First-principles data

Crystal; Symmetry; System; Theory; Remark; Result
ScMnPb; P-62m, No. 189; -; N12; -; "density of states N(E) averaged over approximately E_F ± 0.4 eV 0.968 states/eV per atom; degree of spin polarisation around E_F -33.18 %; largest local spin magnetic moment μ_spin 2.424 μB"
HfNiAuAl; P-3m1, No. 164; substitutional Sc on the Hf site, sublattice concentration 1/8; MS-PBEl; doubtful: it includes the strain energy of another functional's geometry; substitution energy -0.3 eV
CaMg5Se6; C2/m; neutral Ca-on-Mg antisite (site 2 of 3), 36-atom cell, from the pure elements; BEEF-vdW; doubtful: it includes the strain energy of another functional's geometry; ΔE_f -1.4 eV
La₃Cu₂; I4/mmm, No. 139; (101) slab, thickness t = 10.7 Å; PBEsol; -; density of states N(E) averaged over approximately E_F ± 0.2 eV 1.237 states/eV per atom
NbVNi; Amm2, No. 38; substitutional Ta on the vanadium site (site 1 of 3), sublattice concentration 1/12; HSE06; -; substitution energy 0.7 eV
L21 NbRu₂Al; -; substitutional Co on the Al site, sublattice concentration 1/8; BEEF-vdW; -; "density of states N(E) averaged over approximately E_F ± 0.4 eV 0.336 states/eV per atom; degree of spin polarisation around E_F -8.73 %; M_tot per cell 2.718 μB; largest local spin magnetic moment μ_spin 1.931 μB"
Ti₂CSb; R-3m, No. 166; -; SevenNet-l3i5 (machine-learned potential); without LO-TO splitting; top zone-centre optical mode 545 1/cm
CaZnGe; P6₃/mmc, No. 194; (11-20) slab, thickness t = 8.5 Å; r2SCAN+SOC; -; ionisation energy 3.7 eV
PtNb₂S₄Se₂; C2/m, No. 12; neutral missing S atom (next to 3 Nb), 27-atom host supercell; HISS+SOC; -; density of states N(E) averaged over approximately E_F ± 0.4 eV 0.175 states/eV per atom
Fe₂Pd₆Ag; C2/m, No. 12; (001) slab, thickness t = 7.6 Å; r2SCAN; -; E_surf 1.9 J/m2
InSbSnS; R3m, No. 160; (11-20) slab, thickness t = 9.5 Å; r2SCAN; -; conduction band minimum below the vacuum level 3.9 eV
Be3N2; P63/mmc; (10-10) surface, 7.4 Å film; N12-SX; doubtful: it includes the strain energy of another functional's geometry; E_surf 1.8 J/m2